Calculated properties

Formula, Space group, System, Functional, Remark, Defect formation energy [eV]
HfTaS2Te2, P3m1, "neutral S vacancy (next to 3 Ta), 24-atom cell, from the pure elements", rev-vdW-DF2, doubtful: it includes the strain energy of another functional's geometry, 3.41
Ni₅GaBi, P4/mmm, "neutral nickel on the gallium site (NiGa), vs. pure elements, 28 atoms/cell", optB86b-vdW, doubtful: it includes the strain energy of another functional's geometry, 1.65
Ba₂AgO₆I, R3̄, "neutral barium vacancy (VBa), vs. pure elements, 40 atoms/cell", DFT-r2SCAN, -, 9.17
BaIrRhB₂, I4̄m2, "neutral native iridium interstitial (Irᵢ), vs. pure elements, 25 atoms/cell", PET-MAD-S 1.6 (machine-learned potential), -, 0.08
Ir₂CoPt, R3m, "neutral cobalt vacancy (VCo), vs. pure elements, 36 atoms/cell", DFT-r2SCAN, -, 1.53
HfZr₄NbN₆, P3m1, "neutral zirconium vacancy (VZr) (site 3 of 4), vs. pure elements, 36 atoms/cell", rMS-RPBEl, doubtful: it includes the strain energy of another functional's geometry, 2.13
La₄GePTe₂, P2/m, "neutral tellurium on the phosphorus site (TeP), vs. pure elements, 32 atoms/cell", PET-MAD-S 1.6 (machine-learned potential), -, -0.10
AgNCO, R3m, "neutral lithium interstitial (Liᵢ), vs. pure elements, 32 atoms/cell", SevenNet-0 (machine-learned potential), doubtful: the cell's symmetry or starting geometry may have kept it from a lower structure, -1.68
Mg₃CdZn₄S₈, Cm, "neutral sulfur vacancy (VS) (site 8 of 8), vs. pure elements, 32 atoms/cell", DFT-r2SCAN, -, 3.50
Na4Ag2PSb, Amm2, "neutral Na-on-Ag antisite, 32-atom cell, from the pure elements", DFT-r2SCAN, -, 0.27
IrGe₂, Fm3̄m, "neutral iridium vacancy (VIr), 24-site supercell, μ_Ge at the Ge-rich limit", DFT-HSE06, doubtful: it includes the strain energy of another functional's geometry, 1.40
La₂Ir₃AgGa₄, P4̄m2, "neutral native iridium interstitial (Irᵢ), vs. pure elements, 30 atoms/cell", DFT-r2SCAN, -, 0.70
Ti₂VMo₅N₄, Pmm2, "neutral molybdenum vacancy (Vac_Mo) (site 1 of 5), vs. pure elements, 24 atoms/cell", LAK, doubtful: it includes the strain energy of another functional's geometry, 1.93
IrPt2CuAl8, C222, "neutral Cu-on-Pt antisite (next to 8 Al and 2 Ir), 36-atom cell, from the pure elements", DFT-PBEsol, -, 1.15
Zr2TaSnSe8, -, "neutral Ta-on-Zr antisite (site 1 of 2) in a sheet, 36-atom cell, from the pure elements", r2SCAN+SOC, doubtful: it includes the strain energy of another functional's geometry, 1.92
Ga₂AlSb₃, P6₃mc, "neutral antimony vacancy (VSb) (next to 3 Al and 1 Ga), vs. pure elements, 36 atoms/cell", PBEsol+D3(BJ), doubtful: it includes the strain energy of another functional's geometry, 3.59
Au₄In₂Sb, P2₁/m, "neutral indium vacancy (VIn) (6-fold site), vs. pure elements, 28 atoms/cell", DFT-PBEsol, -, 1.08
Pd₃CuO₆, Cmmm, "neutral palladium vacancy (VPd) (4-fold site), vs. pure elements, 30 atoms/cell", DFT-PBEsol, -, 3.41
MgV₄GaC₂, P6̄m2, "neutral carbon vacancy (Vac_C), vs. pure elements, 32 atoms/cell", BEEF-vdW, doubtful: it includes the strain energy of another functional's geometry, 2.74
CaMg₄Rh, Pmma, "neutral magnesium on the rhodium site (MgRh), vs. pure elements, 24 atoms/cell", optB86b-vdW, doubtful: it includes the strain energy of another functional's geometry, 1.99
Na₂MnNiO₄, P2/m, "neutral manganese vacancy (VMn), vs. pure elements, 32 atoms/cell", TM, doubtful: it includes the strain energy of another functional's geometry, 5.00
La2ZrPd9, P4/mmm, "neutral La vacancy, 24-atom cell, from the pure elements", DFT-PBEsol, -, 5.21
Cu₂MnSiSe₄, I4̄2m, "neutral copper vacancy (VCu), vs. pure elements, 32 atoms/cell", DFT-PBEsol, -, 0.16
BaCaZnIn, F-43m, "neutral H interstitial, 32-atom cell, from the pure elements", PET-OMAD-S (machine-learned potential), doubtful, -0.28